Calculated properties

* monoclinic ZrO2 (P21/c), Nb on Zr's site next to interstitial O, charge 0, spin 1/2, about C1 symmetry, nucleus: O with 3 Zr at 2.04 to 2.18 Å, 2.56 Å from the atom with the most spin: HSE06 (remark: this charge is never the stable one) ¹⁷O A-tensor eigenvalue of smallest magnitude -2.05 MHz, oxygen-17 hyperfine interaction tensor eigenvalue with the middle absolute value -2.11 MHz, oxygen-17 hyperfine interaction tensor eigenvalue farthest from zero -17.6 MHz, core-polarization contribution to the ¹⁷O isotropic hyperfine coupling constant 4.11 MHz
* ferroelectric orthorhombic HfO$_{2}$, complex of strontium at the hafnium position and strontium at the hafnium position (SrHf–SrHf), charge 0, spin 1, about C1 symmetry, nucleus: O with 3 Hf at 2.12 to 2.22 Å and 1 O at 2.23 Å, 5.15 Å from the atom with the most spin: HSE06 (remark: the electron may be partly the host's own) ¹⁷O A-tensor eigenvalue of smallest magnitude 6.30 MHz, oxygen-17 hyperfine interaction tensor eigenvalue with the middle absolute value 6.87 MHz, oxygen-17 hyperfine interaction tensor eigenvalue farthest from zero -104 MHz, core-polarization contribution to the ¹⁷O isotropic hyperfine coupling constant 31.7 MHz
* magnesium oxide MgO, complex of nitrogen at the oxygen position and gallium at the magnesium position (NO–GaMg), charge -1, spin 1/2, about C4v symmetry, nucleus: O with 6 Mg at 2.08 to 2.14 Å, 4.91 Å from the atom with the most spin, mean of 4 alike: HSE06 (remark: this charge is never the stable one) ¹⁷O A-tensor eigenvalue of smallest magnitude -5.84 MHz, oxygen-17 hyperfine interaction tensor eigenvalue with the middle absolute value -5.88 MHz, oxygen-17 hyperfine interaction tensor eigenvalue farthest from zero -6.61 MHz, core-polarization contribution to the ¹⁷O isotropic hyperfine coupling constant -0.01 MHz
* theta-Al$_{2}$O$_{3}$, complex of an aluminum monovacancy and nitrogen at the oxygen position (VAl–NO), charge 0, spin 1, on the Al site with 4 O at a mean 1.77 Å and the O site with 3 Al at a mean 1.83 Å, about Cs symmetry, nucleus: O with 4 Al at 1.84 to 1.99 Å, 2.55 Å from the atom with the most spin, mean of 2 alike: HSE06 ¹⁷O A-tensor eigenvalue of smallest magnitude -2.53 MHz, oxygen-17 hyperfine interaction tensor eigenvalue with the middle absolute value -2.54 MHz, oxygen-17 hyperfine interaction tensor eigenvalue farthest from zero -8.22 MHz, core-polarization contribution to the ¹⁷O isotropic hyperfine coupling constant 1.20 MHz